Al(CH₃)₃ on the Al-terminated (100) surface of NiAl / detailed balance with unit sticking on r2SCAN+rVV10//rev-vdW-DF2 (remark: the same calculation in rev-vdW-DF2 missed its lab check on binding energies; some starts fell apart, so it may be short-lived) / log10 of the desorption rate constant in s⁻¹ at 200 °C: 0.9 / log10 of the desorption rate constant in s⁻¹ at 300 °C: 3.9 / log10 of the desorption rate constant in s⁻¹ at 400 °C: 6.0
AlH₃(N(CH₃)₃) adsorption on Al-terminated Ni₂Al₃(10-11) / detailed balance with unit sticking on rev-vdW-DF2 (remark: this method missed its lab check on binding energies) / log10 of the desorption rate constant in s⁻¹ at 200 °C: -3.2 / log10 of the desorption rate constant in s⁻¹ at 300 °C: 0.5 / log10 of the desorption rate constant in s⁻¹ at 400 °C: 3.0
CpH adsorbed on Al/Cu-terminated η2-CuAl(001) (axes b < c < a) / detailed balance with unit sticking on optB88-vdW//rev-vdW-DF2 (remark: the same calculation in rev-vdW-DF2 missed its lab check on binding energies) / log10 of the desorption rate constant in s⁻¹ at 200 °C: 0.2 / log10 of the desorption rate constant in s⁻¹ at 300 °C: 3.3 / log10 of the desorption rate constant in s⁻¹ at 400 °C: 5.4
CH₃CH₂CH₃ on the Si/Ti-terminated (0001) surface of Ti₅Si₃ / detailed balance with unit sticking on r2SCAN+rVV10//rev-vdW-DF2 (remark: the same calculation in rev-vdW-DF2 missed its lab check on binding energies; run without spin, with rev-vdW-DF2's change with spin added; the program warned about an electronic state) / log10 of the desorption rate constant in s⁻¹ at 200 °C: 11.0 / log10 of the desorption rate constant in s⁻¹ at 300 °C: 11.8 / log10 of the desorption rate constant in s⁻¹ at 400 °C: 12.4
Ir(100) with adsorbed C₂H₆ / detailed balance with unit sticking on rev-vdW-DF2 (remark: this method missed its lab check on binding energies) / log10 of the desorption rate constant in s⁻¹ at 200 °C: 11.1 / log10 of the desorption rate constant in s⁻¹ at 300 °C: 11.5 / log10 of the desorption rate constant in s⁻¹ at 400 °C: 11.8
SiH3N(CH3)2 adsorbed on Co/Si-terminated CoSi2(110) / detailed balance with unit sticking on rev-vdW-DF2 (remark: this method missed its lab check on binding energies; an adsorbed state has a lower form, perhaps behind a barrier) / log10 of the desorption rate constant in s⁻¹ at 200 °C: 9.0 / log10 of the desorption rate constant in s⁻¹ at 300 °C: 10.5 / log10 of the desorption rate constant in s⁻¹ at 400 °C: 11.5
SiFI3 adsorbed on Si-terminated ZrSi2(021) (axes c < a < b) / detailed balance with unit sticking on r2SCAN+rVV10//rev-vdW-DF2 (remark: the same calculation in rev-vdW-DF2 missed its lab check on binding energies; some starts fell apart, so it may be short-lived) / log10 of the desorption rate constant in s⁻¹ at 200 °C: 10.1 / log10 of the desorption rate constant in s⁻¹ at 300 °C: 11.2 / log10 of the desorption rate constant in s⁻¹ at 400 °C: 12.0
Al(hfac)(CH3)2 adsorbed on Rh(100), hfac: hexafluoroacetylacetonate / detailed balance with unit sticking on r2SCAN+rVV10//rev-vdW-DF2 (remark: the same calculation in rev-vdW-DF2 missed its lab check on binding energies) / log10 of the desorption rate constant in s⁻¹ at 200 °C: -17.5 / log10 of the desorption rate constant in s⁻¹ at 300 °C: -10.8 / log10 of the desorption rate constant in s⁻¹ at 400 °C: -6.1
Ti(CH3CH(CH3)O)4 adsorbed on Si/Ti-terminated C54-TiSi2(131) (axes a < b < c) / detailed balance with unit sticking on r2SCAN+rVV10//rev-vdW-DF2 (remark: the same calculation in rev-vdW-DF2 missed its lab check on binding energies) / log10 of the desorption rate constant in s⁻¹ at 200 °C: -20.4 / log10 of the desorption rate constant in s⁻¹ at 300 °C: -13.1 / log10 of the desorption rate constant in s⁻¹ at 400 °C: -8.0
CO₂ on Al/Cu-terminated θ-CuAl₂(101) / detailed balance with unit sticking on r2SCAN+rVV10//rev-vdW-DF2 (remark: the same calculation in rev-vdW-DF2 missed its lab check on binding energies) / log10 of the desorption rate constant in s⁻¹ at 200 °C: 7.7 / log10 of the desorption rate constant in s⁻¹ at 300 °C: 9.2 / log10 of the desorption rate constant in s⁻¹ at 400 °C: 10.3
ZrCp2Cl2 adsorbed on Al-terminated D023-ZrAl3(110) / detailed balance with unit sticking on rev-vdW-DF2 (remark: this method missed its lab check on binding energies) / log10 of the desorption rate constant in s⁻¹ at 200 °C: 7.5 / log10 of the desorption rate constant in s⁻¹ at 300 °C: 9.1 / log10 of the desorption rate constant in s⁻¹ at 400 °C: 10.3
atomic F on the mixed Al/Ru-terminated RuAl(110) surface / detailed balance with unit sticking on r2SCAN+rVV10//rev-vdW-DF2 (remark: the same calculation in rev-vdW-DF2 missed its lab check on binding energies; the slab's lower magnetic state isn't used) / log10 of the desorption rate constant in s⁻¹ at 200 °C: -34.1 / log10 of the desorption rate constant in s⁻¹ at 300 °C: -25.6 / log10 of the desorption rate constant in s⁻¹ at 400 °C: -19.7
CH₃/MoSi₂(110) (tetragonal phase, Mo/Si-terminated) / detailed balance with unit sticking on r2SCAN+rVV10//rev-vdW-DF2 (remark: the same calculation in rev-vdW-DF2 missed its lab check on binding energies) / log10 of the desorption rate constant in s⁻¹ at 200 °C: -2.4 / log10 of the desorption rate constant in s⁻¹ at 300 °C: 0.9 / log10 of the desorption rate constant in s⁻¹ at 400 °C: 3.3
SiF3CH3 adsorbed on Ni/Si-terminated NiSi(010) (axes b < a < c) / detailed balance with unit sticking on optB88-vdW//rev-vdW-DF2 (remark: the same calculation in rev-vdW-DF2 missed its lab check on binding energies) / log10 of the desorption rate constant in s⁻¹ at 200 °C: 12.1 / log10 of the desorption rate constant in s⁻¹ at 300 °C: 12.6 / log10 of the desorption rate constant in s⁻¹ at 400 °C: 12.9
PH₃ on the Si-terminated (110) surface of Mo₅Si₃ / detailed balance with unit sticking on RPBE//rev-vdW-DF2 (remark: the same calculation in rev-vdW-DF2 missed its lab check on binding energies) / log10 of the desorption rate constant in s⁻¹ at 200 °C: 8.9 / log10 of the desorption rate constant in s⁻¹ at 300 °C: 10.2 / log10 of the desorption rate constant in s⁻¹ at 400 °C: 11.1
CH₃I(ads) on HfSi(210) (Si-term., b < c < a) / detailed balance with unit sticking on RPBE//rev-vdW-DF2 (remark: the same calculation in rev-vdW-DF2 missed its lab check on binding energies) / log10 of the desorption rate constant in s⁻¹ at 200 °C: 11.5 / log10 of the desorption rate constant in s⁻¹ at 300 °C: 12.1 / log10 of the desorption rate constant in s⁻¹ at 400 °C: 12.4